DFT results

amorphous phase of As2Se3, one CO2 molecule, at the limiting aperture of a single model cell, centered 2.23 Å from the closest atom of the undeformed glass, with a nearest contact of 2.92 Å from diffusant C to network As; r2SCAN on r2SCAN+rVV10 geometries (remark: not checked against measurements; a learned potential made the glass; a lower path may be missing); permeation energy barrier ΔE_perm (top of the easiest pathway through the glass, with the free gas as zero): 1.29 eV; diffusion barrier (highest point on the lowest-barrier path through the glass, relative to the lowest-energy site): 1.15 eV
SiOₓ (amorphous, x = 1.5, cell formula Si44O66), one He atom, at one cell's bottleneck, in a ring of 8 Si and 7 O atoms, centred 1.93 Å from the nearest atom of the undisturbed glass, closest contact He to O 2.25 Å; r2SCAN+rVV10 (remark: not checked against measurements; the glass is a bond-switching model); permeation energy barrier ΔE_perm (top of the easiest pathway through the glass, with the free gas as zero): 0.48 eV; diffusion barrier (highest point on the lowest-barrier path through the glass, relative to the lowest-energy site): 0.53 eV; zero-point energy correction to the permeation barrier: 0.05 eV
amorphous phase of GeS2, one N2 molecule, at the limiting aperture of a single model cell, centered 2.39 Å from the closest atom of the undeformed glass, with a nearest contact of 2.88 Å from diffusant N to network S; rev-vdW-DF2 on r2SCAN+rVV10 geometries (remark: not checked against measurements; a learned potential made the glass; the top is approximate, as no saddle converged); permeation energy barrier ΔE_perm (top of the easiest pathway through the glass, with the free gas as zero): 0.65 eV; diffusion barrier (highest point on the lowest-barrier path through the glass, relative to the lowest-energy site): 0.81 eV
amorphous phase of Al2SiO5, one Ne atom, at one cell's bottleneck, in a ring of 4 Al, 2 Si and 6 O atoms, centred 1.43 Å from the nearest atom of the undisturbed glass, closest contact Ne to O 2.23 Å; PBE0-D3(BJ) on r2SCAN+rVV10 geometries (remark: not checked against measurements; a learned potential made the glass); permeation energy barrier ΔE_perm (top of the easiest pathway through the glass, with the free gas as zero): 1.96 eV
amorphous Y2O3, one Ar atom; r2SCAN+rVV10 (remark: not checked against measurements; a learned potential made the glass; in some cells a lower path may be missing, or the gas only turns or shifts at the saddle, or the barrier is only a lower bound for its path, or one of the path's saddles is unconfirmed, so the barrier may be too low, or what the saddle joins is unconfirmed, or the top is approximate, as no saddle converged); median Ea for permeation (highest transition state on the easiest route through the glass vs. the free gas, n = 5 cells): 3.88 eV; E_perm incl. ZPE (top of easiest path through the glass vs. free gas, median of 5 cells): 3.91 eV; 5-cell median of the bottleneck energy on the easiest diffusion path through the glass, relative to the most stable site: 2.80 eV; E_diff incl. ZPE (top of easiest path through the glass vs. lowest site, median of 5 cells): 2.80 eV
amorphous phase of GeSe2, one NH3 molecule; r2SCAN on r2SCAN+rVV10 geometries (remark: not checked against measurements; a learned potential made the glass; in some cells a lower path may be missing, or the top is approximate, as no saddle converged, or one of the path's saddles is unconfirmed, so the barrier may be too low); median Ea for permeation (highest transition state on the easiest route through the glass vs. the free gas, n = 5 cells): 0.47 eV
amorphous phase of Na2Si2O5, one Ar atom, at one cell's bottleneck, in a ring of 3 Na, 3 Si and 6 O atoms, centred 1.04 Å from the nearest atom of the undisturbed glass, closest contact Ar to Na 2.58 Å; r2SCAN on r2SCAN+rVV10 geometries (remark: not checked against measurements; a learned potential made the glass; bonds of the glass change); permeation energy barrier ΔE_perm (top of the easiest pathway through the glass, with the free gas as zero): 2.01 eV; diffusion barrier (highest point on the lowest-barrier path through the glass, relative to the lowest-energy site): 1.87 eV
densified a-SiO2, one NO molecule, at one cell's bottleneck, in a ring of 10 Si and 10 O atoms, centred 2.04 Å from the nearest atom of the undisturbed glass, closest contact N to O 2.23 Å; rev-vdW-DF2 on r2SCAN+rVV10 geometries (remark: not checked against measurements; the glass is a bond-switching model; the search can miss sites where the gas takes an electron or reacts); permeation energy barrier ΔE_perm (top of the easiest pathway through the glass, with the free gas as zero): 1.62 eV; diffusion barrier (highest point on the lowest-barrier path through the glass, relative to the lowest-energy site): 1.71 eV
amorphous phase of ZnSnO3, one H2O molecule; rev-vdW-DF2 on r2SCAN+rVV10 geometries (remark: not checked against measurements; a learned potential made the glass; for the intact gas, which may also react with the glass; may be too low, as a cell with no path isn't counted); barrier to permeation (highest point of the easiest path through the glass, relative to the free gas, median from one cell): 2.81 eV
amorphous phase of LaAlO3, one Kr atom; PBE0-D3(BJ) on r2SCAN+rVV10 geometries (remark: not checked against measurements; a learned potential made the glass; in some cells a lower path may be missing, or what the saddle joins is unconfirmed, or the barrier is only a lower bound for its path); median Ea for permeation (highest transition state on the easiest route through the glass vs. the free gas, n = 5 cells): 4.39 eV
amorphous phase of La2Si2O7, one Ne atom, at the limiting aperture of a single model cell, centered 1.87 Å from the closest atom of the undeformed glass, with a nearest contact of 2.37 Å from diffusant Ne to network O; r2SCAN on r2SCAN+rVV10 geometries (remark: not checked against measurements; a learned potential made the glass; bonds of the glass change; the gas only turns or shifts at the saddle; the top is approximate, as no saddle converged); permeation energy barrier ΔE_perm (top of the easiest pathway through the glass, with the free gas as zero): 1.52 eV
amorphous SiOₓ with x = 1.75 (modelled as Si40O70), one HF molecule, at one cell's bottleneck, in a ring of 7 Si and 5 O atoms, centred 2 Å from the nearest atom of the undisturbed glass, closest contact H to O 1.42 Å; r2SCAN+rVV10 (remark: not checked against measurements; the glass is a bond-switching model); permeation energy barrier ΔE_perm (top of the easiest pathway through the glass, with the free gas as zero): 0.28 eV; diffusion barrier (highest point on the lowest-barrier path through the glass, relative to the lowest-energy site): 0.86 eV; zero-point energy correction to the permeation barrier: 0.08 eV